DFT results

[PBEsol on HSE06 geometries] wurtzite gallium nitride in P6_3mc, pair made of fluorine at an interstitial site and a manganese dopant on a gallium site (F_i–Mn_Ga), charge 0, spin 3/2, about Cs symmetry, nucleus: Ga with 4 N at 1.95 to 2.05 Å and 1 F at 2.04 Å, 3.15 Å from the atom with the most spin, mean of 2 alike (remark: the isotropic part lacks core polarization): ⁶⁹Ga isotropic hyperfine coupling = 13.9 MHz, ⁶⁹Ga anisotropic hyperfine parameter b (A∥ = a + 2b) = 1.74 MHz